* WN (tungsten mononitride) (P63mc, #186): DFT-PBEsol theoretical density 16.50 g/cm³, mean nearest-neighbour (NN) spacing 2.152 Å, a 5.663 Å, c lattice constant 5.736 Å, ⟨dNN⟩ (W site, 6-fold coordination) 2.177 Å; vs experiment: WN (hexagonal, P-6m2): density = 15940 kg/m³
* CaLaSbTe (R3m, #160): DFT-r2SCAN theoretical density 5.175 g/cm³, mean nearest-neighbour (NN) spacing 3.217 Å, a 4.613 Å, c lattice constant 22.37 Å, ⟨dNN⟩ (Sb site, 6-fold coordination) 3.199 Å
* HfZr3Zn2N2 (Cm): DFT-r2SCAN theoretical density 7.999 g/cm³, mean nearest-neighbour (NN) spacing 2.382 Å, a 13.82 Å, lattice constant b 3.280 Å, c lattice constant 5.631 Å, angle β between the conventional lattice vectors a and c 96.65 deg
* LaYSe3 (Fdd2, #43): DFT-HSE06 theoretical density 4.810 g/cm³, mean nearest-neighbour (NN) spacing 2.893 Å, a 8.542 Å, lattice constant b 11.88 Å, c lattice constant 25.30 Å, average nearest-neighbor distance around La (CN = 6) 2.988 Å
* NbWSe2Te2 (P3m1): r²SCAN+rVV10 theoretical density 7.961 g/cm³, mean nearest-neighbour (NN) spacing 2.633 Å, a 3.493 Å, c lattice constant 13.62 Å, ⟨dNN⟩ (Nb site, 6-fold coordination) 2.685 Å
* BaGa2Te4 (Cccm): DFT-HSE06 theoretical density 5.191 g/cm³, mean nearest-neighbour (NN) spacing 2.770 Å, a 6.786 Å, lattice constant b 12.15 Å, c lattice constant 12.22 Å, ⟨dNN⟩ (Ba site, 8-fold coordination) 3.615 Å
* NbV3Pd8 (C2/m, #12): DFT-PBEsol theoretical density 10.68 g/cm³, mean nearest-neighbour (NN) spacing 2.668 Å, a 9.011 Å, lattice constant b 8.214 Å, c lattice constant 4.687 Å, angle β between the conventional lattice vectors a and c 100.4 deg
* ScZrIr2 (P4/mmm): DFT-r2SCAN theoretical density 12.56 g/cm³, mean nearest-neighbour (NN) spacing 2.820 Å, a 3.142 Å, c lattice constant 6.975 Å, ⟨dNN⟩ (Ir site, 8-fold coordination) 2.824 Å
* Hf3ZrO8 (P1): DFT-r2SCAN theoretical density 9.003 g/cm³, mean nearest-neighbour (NN) spacing 2.077 Å, a 5.124 Å, lattice constant b 5.193 Å, c lattice constant 5.304 Å, average nearest-neighbor distance around Hf (CN = 7) 2.147 Å
* Ge4Sn (C2/m, #12): DFT-r2SCAN theoretical density 5.407 g/cm³, mean nearest-neighbour (NN) spacing 2.490 Å, a 21.51 Å, lattice constant b 4.140 Å, c lattice constant 5.866 Å, angle β between the conventional lattice vectors a and c 105.7 deg
* VTiGe (P-62m, #189): DFT-r2SCAN theoretical density 6.273 g/cm³, mean nearest-neighbour (NN) spacing 2.552 Å, a 6.841 Å, c lattice constant 3.359 Å, ⟨dNN⟩ (V site, 11-fold coordination) 2.818 Å
* RbSnP (P3m1, #156): DFT-r2SCAN theoretical density 4.103 g/cm³, mean nearest-neighbour (NN) spacing 2.878 Å, a 4.044 Å, c lattice constant 6.720 Å, ⟨dNN⟩ (Rb site, 3-fold coordination) 3.336 Å
* Lu2CN2O2 (P63/mmc, #194): DFT-r2SCAN theoretical density 7.591 g/cm³, mean nearest-neighbour (NN) spacing 1.771 Å, a 3.625 Å, c lattice constant 16.22 Å, ⟨dNN⟩ (Lu site, 7-fold coordination) 2.334 Å
* In3GaAs3P (R3m, #160): DFT-r2SCAN theoretical density 5.267 g/cm³, mean nearest-neighbour (NN) spacing 2.551 Å, a 4.205 Å, c lattice constant 41.38 Å, ⟨dNN⟩ (P site, 4-fold coordination) 2.531 Å
* LaRu2Ga2B (P4/mmm, #123): DFT-r2SCAN theoretical density 8.226 g/cm³, mean nearest-neighbour (NN) spacing 2.374 Å, a 4.197 Å, c lattice constant 5.630 Å, ⟨dNN⟩ (La site, 2-fold coordination) 2.815 Å
* PbScO2F (P21/m, #11): DFT-PBEsol theoretical density 6.532 g/cm³, mean nearest-neighbour (NN) spacing 2.068 Å, lattice constant b 3.876 Å, c lattice constant 8.007 Å, angle β between the conventional lattice vectors a and c 92.12 deg, ⟨dNN⟩ (Sc site, 4-fold coordination) 2.029 Å
* Hf2Ti3MoN6 (P-3m1, #164): DFT-r2SCAN theoretical density 9.131 g/cm³, mean nearest-neighbour (NN) spacing 2.156 Å, a 3.088 Å, c lattice constant 14.98 Å, ⟨dNN⟩ (Mo site, 6-fold coordination) 2.186 Å
* Al2ZrN2 (R-3m, #166): r²SCAN+D3(BJ) theoretical density 5.009 g/cm³, mean nearest-neighbour (NN) spacing 2.028 Å, a 2.976 Å, c lattice constant 22.47 Å, ⟨dNN⟩ (Al site, 3-fold coordination) 1.939 Å
* LiAg2Sc3O6 (C2/m): DFT-r2SCAN theoretical density 4.657 g/cm³, mean nearest-neighbour (NN) spacing 2.020 Å, a 5.558 Å, lattice constant b 9.630 Å, c lattice constant 6.320 Å, angle β between the conventional lattice vectors a and c 107.0 deg
* MgZr3 (Pm-3m): DFT-r2SCAN theoretical density 5.506 g/cm³, mean nearest-neighbour (NN) spacing 3.167 Å, a 4.479 Å, ⟨dNN⟩ (Zr site, 12-fold coordination) 3.167 Å
* AgPd (P4/nmm, #129), SL with (m, n) = (2, 2): DFT-r2SCAN theoretical density 11.13 g/cm³, mean nearest-neighbour (NN) spacing 2.797 Å, a 2.826 Å, c lattice constant 8.009 Å, average nearest-neighbor distance around Ag (CN = 12) 2.849 Å, average nearest-neighbor distance around Pd (CN = 12) 2.806 Å
* NaRbK2OI2 (I4mm): DFT-HSE06 theoretical density 3.087 g/cm³, mean nearest-neighbour (NN) spacing 2.800 Å, a 5.345 Å, c lattice constant 17.19 Å, average distance from the Na site to its first coordination shell 2.206 Å
* VAg4 (C2/m, #12): DFT-PBEsol theoretical density 9.840 g/cm³, mean nearest-neighbour (NN) spacing 2.819 Å, a 8.991 Å, lattice constant b 4.005 Å, c lattice constant 6.367 Å, angle β between the conventional lattice vectors a and c 134.8 deg
* Cs2Sr2BiAs (P4mm, #99): DFT-r2SCAN theoretical density 4.363 g/cm³, mean nearest-neighbour (NN) spacing 3.412 Å, a 5.623 Å, c lattice constant 8.726 Å, ⟨dNN⟩ (Bi site, 4-fold coordination) 3.369 Å